Simulation summary

## bare Pd(111), ordered monolayer of the amine C4H11N (R-NH2 → RNH2*, R = butyl), 4.36 molecules per nm², 2 per cell
optB88-vdW on rev-vdW-DF2 geometries results
remark: this kind of calculation missed its lab check; r2SCAN+rVV10's magnetism here may be an artefact; such changes were mostly too negative; noisy by about 0.05 eV
work function difference (coated minus uncoated): -2.91 eV

## rutile TiO$_2$, clean (110) surface, ordered monolayer of the thiol C11H22S (R-SH → RS* + H*, R = undec-10-enyl, H* on a surface anion), 3.49 molecules/nm², 2 per cell
optB88-vdW on rev-vdW-DF2 geometries results
remark: this kind of calculation missed its lab check; sensitive to the slab's thickness; such changes were mostly too negative; protons moved, so the layer isn't quite the equation's product
ΔWF upon coating (vacuum-level offset, band bending not included): -1.02 eV

## bare W(110) surface, ordered monolayer of the phosphonic acid C18H39O3P (R-PO(OH)2 → RPO3H* + ½ H2, R = octadecyl), 4.04 molecules/nm², 2 per cell
optB88-vdW on rev-vdW-DF2 geometries results
remark: this kind of calculation missed its lab check; such changes were mostly too negative; noisy by about 0.05 eV
work function difference (coated minus uncoated): -2.63 eV

## bare Cu(100), ordered monolayer of the alkyne C12H5F17 (R-C≡CH → RCC* + ½ H2, R = 1H,1H,2H,2H-perfluorodecyl), 3.16 molecules per nm², 1 per cell
optB88-vdW on rev-vdW-DF2 geometries results
remark: this kind of calculation missed its lab check; such changes were mostly too negative; noisy by about 0.05 eV
work function difference (coated minus uncoated): 0.08 eV

## bare La$_2$O$_3$(0001) in its hexagonal polymorph, ordered monolayer of the thiol C10H5F17S (R-SH → RS* + H*, R = 1H,1H,2H,2H-perfluorodecyl, H* on a surface anion), 2.49 molecules/nm², 1 per cell
BEEF-vdW on rev-vdW-DF2 geometries results
remark: this kind of calculation missed its lab check; such changes were mostly too negative; includes a rearrangement of the surface
ΔWF upon coating (vacuum-level offset, band bending not included): 0.09 eV

## bare Ti(0001) surface, ordered monolayer of the thiol C12H26S (R-SH → RS* + ½ H2, R = dodecyl), 5.39 molecules/nm², 2 per cell
BEEF-vdW on rev-vdW-DF2 geometries results
remark: this kind of calculation missed its lab check; r2SCAN+rVV10's magnetism here may be an artefact; such changes were mostly too negative; without spin, though the layer may be magnetic
work function difference (coated minus uncoated): -2.02 eV

## clean (10$\bar{1}$0) facet of GaN, ordered monolayer of the sulfonic acid C8H18O3S (R-SO3H → RSO3* + H*, R = octyl, H* on a surface anion), 4.06 molecules/nm², 2 per cell
r2SCAN+rVV10 on rev-vdW-DF2 geometries results
remark: this kind of calculation missed its lab check; such changes were mostly too negative
ΔWF upon coating (vacuum-level offset, band bending not included): -0.40 eV

## bare Ir(111) surface, ordered monolayer of the phosphonic acid C7H9O3P (R-PO(OH)2 → RPO3H* + ½ H2, R = benzyl), 4.49 molecules/nm², 2 per cell
r2SCAN+rVV10 on rev-vdW-DF2 geometries results
remark: this kind of calculation missed its lab check; such changes were mostly too negative
work function difference (coated minus uncoated): -2.16 eV

## bare Ta(110) surface, ordered monolayer of the phosphonic acid C18H39O3P (R-PO(OH)2 → RPO3* + H2, R = octadecyl), 4.35 molecules/nm², 1 per cell
optB88-vdW on rev-vdW-DF2 geometries results
remark: this kind of calculation missed its lab check; such changes were mostly too negative; noisy by about 0.05 eV
work function difference (coated minus uncoated): -2.08 eV

## bare AlN(10-10), ordered monolayer of the phosphonic acid C6H7O3P (R-PO(OH)2 → RPO3H* + H*, R = phenyl, H* on a surface anion), 3.24 molecules per nm², 1 per cell
r2SCAN+rVV10 on rev-vdW-DF2 geometries results
remark: this kind of calculation missed its lab check; such changes were mostly too negative; protons moved, so the layer isn't quite the equation's product
ΔWF upon coating (vacuum-level offset, band bending not included): 0.79 eV

## bare Pt(111) surface, ordered monolayer of the carboxylic acid C13H26O2 (R-COOH → RCOO* + ½ H2, R = dodecyl), 4.28 molecules/nm², 2 per cell
optB88-vdW on rev-vdW-DF2 geometries results
remark: this kind of calculation missed its lab check; such changes were mostly too negative; noisy by about 0.05 eV
work function difference (coated minus uncoated): -2.03 eV

## bare Au(111) surface, ordered monolayer of the amine C12H27N (R-NH2 → RNH2*, R = dodecyl), 4.58 molecules/nm², 1 per cell
rev-vdW-DF2 results
remark: this kind of calculation missed its lab check; such changes were mostly too negative; without the herringbone reconstruction
work function difference (coated minus uncoated): -2.79 eV

## bare Re(0001) surface, ordered monolayer of the carboxylic acid C19H38O2 (R-COOH → RCOO* + ½ H2, R = octadecyl), 3.81 molecules/nm², 1 per cell
rev-vdW-DF2 results
remark: this kind of calculation missed its lab check; such changes were mostly too negative
work function difference (coated minus uncoated): -1.72 eV

## bare (001)-oriented monoclinic WO$_3$ surface, ordered monolayer of the thiol C7H8S (R-SH → RS* + H*, R = benzyl, H* on a surface anion), 1.84 molecules/nm², 1 per cell
r2SCAN+rVV10 on rev-vdW-DF2 geometries results
remark: this kind of calculation missed its lab check; such changes were mostly too negative; protons moved, so the layer isn't quite the equation's product
ΔWF upon coating (vacuum-level offset, band bending not included): -1.28 eV

## clean (110) facet of NiAl, ordered monolayer of the carboxylic acid C7H5F9O2 (R-COOH → RCOO* + ½ H2, R = 1H,1H,2H,2H-perfluorohexyl), 2.89 molecules/nm², 1 per cell
BEEF-vdW on rev-vdW-DF2 geometries results
remark: this kind of calculation missed its lab check; such changes were mostly too negative
work function difference (coated minus uncoated): 0.17 eV

## bare rutile GeO2(110), ordered monolayer of the carboxylic acid C13H26O2 (R-COOH → RCOO* + H*, R = dodecyl, H* on a surface anion), 3.74 molecules per nm², 2 per cell
BEEF-vdW on rev-vdW-DF2 geometries results
remark: this kind of calculation missed its lab check; sensitive to the slab's thickness; such changes were mostly too negative
ΔWF upon coating (vacuum-level offset, band bending not included): -2.43 eV

## bare Ag(111) surface, ordered monolayer of the thiol C11H25NS (R-SH → RS* + ½ H2, R = 11-aminoundecyl), 3.97 molecules/nm², 2 per cell
rev-vdW-DF2 results
remark: this kind of calculation missed its lab check; without the metal adatoms that real thiolates bind; such changes were mostly too negative
work function difference (coated minus uncoated): -0.71 eV

## bare monoclinic ZrO2(001), ordered monolayer of the phosphonic acid C18H39O3P (R-PO(OH)2 → RPO3H* + H*, R = octadecyl, H* on a surface anion), 3.73 molecules per nm², 1 per cell
optB88-vdW on rev-vdW-DF2 geometries results
remark: this kind of calculation missed its lab check; such changes were mostly too negative; the surface may rebuild to a lower form; includes a rearrangement of the surface
ΔWF upon coating (vacuum-level offset, band bending not included): -1.28 eV

## bare Ni(111) surface, ordered monolayer of the phosphonic acid C12H27O3P (R-PO(OH)2 → RPO3* + H2, R = dodecyl), 3.21 molecules/nm², 1 per cell
optB88-vdW on rev-vdW-DF2 geometries results
remark: this kind of calculation missed its lab check; such changes were mostly too negative; noisy by about 0.05 eV
work function difference (coated minus uncoated): -0.85 eV

## bare TiN(100), ordered monolayer of the amine C4H11N (R-NH2 → RNH2*, R = butyl), 3.74 molecules per nm², 1 per cell
r2SCAN+rVV10 on rev-vdW-DF2 geometries results
remark: this kind of calculation missed its lab check; such changes were mostly too negative
work function difference (coated minus uncoated): -1.50 eV

## bare Ru(10$\bar{1}$0) surface, ordered monolayer of the carboxylic acid C5H10O2 (R-COOH → RCOO* + ½ H2, R = butyl), 4.36 molecules/nm², 1 per cell
rev-vdW-DF2 results
remark: this kind of calculation missed its lab check; such changes were mostly too negative
work function difference (coated minus uncoated): -1.47 eV

## bare MgO(100), ordered monolayer of the alcohol C18H38O (R-OH → RO* + H*, R = octadecyl, H* on a surface anion), 3.79 molecules per nm², 1 per cell
optB88-vdW on rev-vdW-DF2 geometries results
remark: this kind of calculation missed its lab check; such changes were mostly too negative; protons moved, so the layer isn't quite the equation's product
ΔWF upon coating (vacuum-level offset, band bending not included): -0.49 eV

## 4H-polytype SiC(0001) with every topmost Si atom bearing one OH, ordered monolayer of the aminosilane C15H35NOSi (O-H* + R-SiMe2(NMe2) → O-SiMe2R* + HNMe2, R = 11-hydroxyundecyl), 2.04 molecules/nm², 1 per cell
BEEF-vdW on rev-vdW-DF2 geometries results
remark: this kind of calculation missed its lab check; on the hexagonally stacked one of this polytype's two terraces; such changes were mostly too negative; the uncoated slab has two close forms, which differ in work function; the reference surface relaxed to a lower form
ΔWF upon coating (vacuum-level offset, band bending not included): 0.17 eV

## bare ($\bar{1}$11)-oriented monoclinic HfO$_2$ surface, ordered monolayer of the phosphonic acid C6H2F5O3P (R-PO(OH)2 → RPO3H* + H*, R = pentafluorophenyl, H* on a surface anion), 3.44 molecules/nm², 3 per cell
optB88-vdW on rev-vdW-DF2 geometries results
remark: this kind of calculation missed its lab check; such changes were mostly too negative
ΔWF upon coating (vacuum-level offset, band bending not included): 0.00 eV